[DFT (r2SCAN)] hexagonal titanium aluminum nitride (Ti2AlN) [P6_3/mmc], diffusion of interstitial zinc: Bader charge of Zn in the lowest-energy configuration = -2.39 e, m_Zn, lowest-energy state = 0 Bohr magnetons, defect relaxation volume in the ground state = 10.3 Å3, minimum Zn-Al distance in the ground state = 2.24 Å, minimum Zn-Ti distance in the ground state = 2.77 Å
[PBEsol with a finer k-mesh on r2SCAN+rVV10 geometries] shorted metal-ferroelectric-metal structure of Pca2_1 Hf0.5Zr0.5O2(001) with Ti-terminated TiN(111) as top and bottom electrodes, 8 cation planes, ordered alloy model, TiN in the rock-salt structure strained to fit the film, abrupt interfaces with a single polar domain, P counted from cubic fluorite, 1/6 O taken out for each outermost cation at the top interface, polarized away from the top interface (remark: the same calculation in HSE06 missed its lab check; the film became distorted at an interface): electron barrier Φe at the interface with negative bound polarization charge = 0.76 eV, electron barrier Φe at the interface with positive bound polarization charge = 0.30 eV
[ωB97X-D3(BJ)] gas-phase conversion of NbHF4 to NbH2F3 via protonolysis by H2 with release of HF: length of the new niobium–hydrogen bond in the first reaction product = 1.73 Å, Mayer bond order of the first product's new niobium–hydrogen bond = 0.98, partial atomic charge (Hirshfeld) on Nb in product 1 = 0.95 e, r(H–F) for the bond formed in the second product = 0.93 Å, Mayer bond order of the second product's new hydrogen–fluorine bond = 0.97
[DD-PBE0 on HSE06 geometries] hexagonal GaN, Si_Ga-Cd_Ga, charge +1, spin 1/2, about C1 symmetry, nucleus: Ga with 4 N at 1.93 to 1.97 Å, 5.16 Å from the atom with the most spin: ⁶⁹Ga quadrupolar coupling constant CQ = 3.42 MHz, net spin within the atom's Voronoi cell = 0.003 electrons
[HSE06 ΔSCF] HfO2/SiO2/Si(110), O atom (bonded to 1 Si at 1.59 Å and 1 Hf at 1.97 Å with an angle of 129°; 3.0 Å from the defect's centre; 0.3 Å into the amorphous SiO2 from the SiO2/HfO2 interface nearest the channel's upper face) at an O vacancy (charge 0; 0.9 Å into the amorphous HfO2 from the SiO2/HfO2 interface nearest the channel's upper face) in a stack (remark: atoms' shifts narrowly missed their lab check; one small model of the interface): ΔBE (O 1s, same atom, with defect minus without) = -0.04 eV
[r2SCAN+rVV10] Gd-substituted polar orthorhombic HfO2 with Gd on 6.25% of cation sites and 1.56% of the O sites vacant to compensate it, biaxially strained (-2%) (001) film, single Hf30Gd2O63 SQS, coherent polarization reversal, O-crossing path through Pbcm (cation planes traversed) (remark: this method missed its lab check; real films switch at far lower fields): intrinsic coercive field from the maximum slope of the switching path, forward = 21.1 MV/cm, intrinsic coercive field from max. dE/dP along the path, backward switching = 20.5 MV/cm
[transition-state theory on PBEsol] isolated W adatom at the A-type step (square microfacet) of Rh(111) (remark: the same calculation in r2SCAN+rVV10 missed its lab check on barriers; the adatom is metastable, as it's lower once it enters or rearranges the surface): per-path rate constant for adatom hopping on the terrace at 25 °C = 68000 s⁻¹, per-path rate constant for adatom hopping on the terrace at 100 °C = 2.3e+06 s⁻¹, per-path rate constant for adatom hopping on the terrace at 250 °C = 1.3e+08 s⁻¹, per-path rate constant for adatom hopping on the terrace at 400 °C = 1.2e+09 s⁻¹
[r2SCAN-D4/SMD//B3LYP-D4] aqueous cleavage of the Si-Ge bond of Si(OH)-Ge at a corner of a ten-atom cage cut from silicon and capped with H, as on a (111) face, with Si elsewhere (a cluster model of SiGe) by F⁻, associative pathway, 3 additional explicit waters, etchant concentration 1 mol/L (remark: this method missed its lab check; ωB97M-V's barriers for Ge and SiGe are far above those from measured etch rates): free energy of activation ΔG_act (25 °C, max. rise from reactants or any prior minimum) = 41.0 kJ mol⁻¹, lg(k/s⁻¹) per bond from Eyring theory at 25 °C and c(etchant) = 1 mol/L = 5.6
[TASK on r2SCAN geometries] MgZnO2 (Pmc21) with In on 3.12% of the Zn sites (6.6×10²⁰ cm⁻³), ordered alloy, periodic array of neutral dopants, at the undoped r2SCAN lattice, no spin-orbit coupling (remark: not checked against measurements): impurity scattering potential for electrons (rms matrix element times cell volume) at q = 0.56 Å⁻¹ and 0.78 eV from the conduction band edge = 290 eV Å³
[harmonic transition-state theory on RPBE//rev-vdW-DF2] *Al(N(CH3)2)2 + *RuCl4 → *Al(N(CH3)2)2Cl + *RuCl3 step over the Al–Ru-terminated RuAl (110) facet: log₁₀(k1/s⁻¹), forward step, per site with θ = 1 for each adsorbed reactant, T = 200 °C = 7.9, log₁₀(k1/s⁻¹), forward step, per site with θ = 1 for each adsorbed reactant, T = 300 °C = 8.8, log₁₀(k1/s⁻¹), forward step, per site with θ = 1 for each adsorbed reactant, T = 400 °C = 9.5, log10 of the reverse rate constant in s⁻¹ at 300 °C, per site at unit coverages = 7.7
[DFT (PBEsol)] 4-atom Mg nanocluster on adsorbate-free beta-Si3N4(0001), most stable cluster geometry obtained, surface reaction not included (remark: the same calculation in r2SCAN+rVV10 missed its lab check; the surface is metastable, as it has a lower form): energy per atom above the bulk-metal reference = -1.46 eV, per-atom atomisation energy of the adsorbed cluster into gas-phase atoms, leaving the clean slab = 3.18 eV, ΔE of fission into supported clusters of size 2 and 2 = 0.01 eV
[ωB97M-V//ωB97X-D3(BJ)] the gas-phase ligand exchange Ru(CH3)Cl3 + Al(CH3)3 → Ru(CH3)2Cl2 + Al(CH3)2Cl (remark: not checked against measurements; a ground state's spin is unsure): ΔH of reaction at 298 K = -123.4 kJ mol⁻¹, ΔG_rxn (100 °C, 1 bar) = -130.1 kJ mol⁻¹, ΔG_rxn (200 °C, 1 bar) = -132.0 kJ mol⁻¹, ΔG_rxn (300 °C, 1 bar) = -134.0 kJ mol⁻¹, ΔG_rxn (400 °C, 1 bar) = -135.9 kJ mol⁻¹
[r2SCAN+rVV10] CdF2 surface with (111) orientation, reaction Cd(NMe2)* + F* → Cd vacancy + CdF(NMe2)(g) at a top Cd atom (originally bonded to 7 F), cell area 1.50 nm² (remark: not checked against measurements; a state may be metastable): energy change on desorption of the etch product = 4.38 eV
[ωB97M-V//ωB97X-D3(BJ)] gas-phase ligand exchange NiCl2 + SiH3N(CH3)2 → Ni(N(CH3)2)Cl + SiH3Cl (remark: not checked against measurements; the saddle lies below the separated products): activation enthalpy at 298 K relative to the separated reactants on the triplet surface = 7.5 kJ mol⁻¹
[RPBE//r2SCAN+rVV10] surface obtained from hydroxylated MgO(111) (13.1 bridging OH per nm²) by 13.1 OH-to-Cl substitutions per nm², cell area 0.92 nm² (remark: a rebuilt layer, which a real surface needn't reach): surface-modification-induced change in vacuum level relative to the electrostatic potential at the slab center = 4.08 eV
[r2SCAN ΔSCF on r2SCAN+rVV10 geometries] bare Co(0001) slab, Ru atom (bonded to 8 C, and to 3 Co of the surface) of intact adsorbed (benzene)(1,3-cyclohexadiene)ruthenium, 1.19 nm⁻² coverage (remark: its lab check passed, but had no case like this; partly dissociated, with a bond stretched by over 18%; its calibration, in a metal, may not carry over; less sure for a transition metal in a compound): Ru 3d5/2 core-level binding energy relative to EF (calibrated against one experimental peak) = 279.84 eV